First-principles data

In2BP3 in I-4m2, tetragonal, biaxial ε_∥ = -0.5%, (001) plane by HSE06 -> theoretical minimum direct band gap 1.107 eV
MgScAu2 in Fm-3m by r2SCAN-L -> density of electronic states g(E) within roughly 0.2 eV on either side of the Fermi level 0.533 states/eV per atom, average Fermi velocity 7.048 10⁵ m/s
GaAlN2 in R-3m, rhombohedral by r2SCAN -> volume 8.8 Å3/atom
Sn3ZnSe4 in Amm2, orthorhombic, lattice parameters set to Cd3ZnSe4 values by r2SCAN+SOC -> density of electronic states g(E) within roughly 0.2 eV on either side of the Fermi level 0.200 states/eV per atom
MgCdZn2TeSe3 in Cm, monoclinic by r2SCAN -> mass density 4.942 g/cm³, average nearest-neighbor distance ⟨d_NN⟩ 2.531 Å, lattice parameter a 8.376 Å, length of lattice vector b 8.429 Å, lattice parameter c 7.324 Å, cell angle beta (conventional cell) 124.8 °
Cs2Au2ZnHgTe4 in C222, orthorhombic by PBEsol -> speed of sound (longitudinal, polycrystalline) 1.843 km s⁻¹, shear sound speed (polycrystalline) 0.827 km s⁻¹, Θ_D (elastic) 84.94 K
ZrMoN in P4/nmm, tetragonal, +1% axial strain along [110] at fixed cross-section by PBEsol -> electron-phonon resistivity at 300 K 18.2 μΩ cm
CdSnPAs in I212121, orthorhombic by PBEsol (remark: without LO-TO splitting) -> highest phonon wavenumber at q = 0 (without LO–TO splitting) 318 cm^-1
Ga3AlN4 in P-43m, cubic, biaxial ε_∥ = +1.6%, (001) plane by PBEsol -> wavenumber of the lowest-lying optical phonon at the Brillouin zone centre (negative if imaginary) 188.3 cm^-1, mean κ_lat (T = 300 K) 106.8 W/(m K), κ_L (⊥ c, 300 K) 108.0 W/(m K), κ_L along the c axis at 300 K 104.5 W/(m K), average lattice thermal conductivity of the isotopically pure crystal at 300 K 116.5 W/(m K)
CsTiO6Cl in P312, trigonal, biaxial ε_∥ = +2.4%, (0001) plane by B1WC -> theoretical bandgap 2.55 eV
In2Ga4AsP3Sb2 in C2 by PBEsol -> B_0 62 GPa
Cd3HgS2Te2 in P3m1, trigonal by LDA -> volume 28.9 Å3/atom